Computed values

Crystal  Symmetry  Case  Functional  Surface energy γ [J/m^2]
Ca2InS3  P-3m1, #164  (10-12) face  r2SCAN+rVV10  0.37
A15 Ta3Sb  -  (110) face  DFT-PBEsol  2.21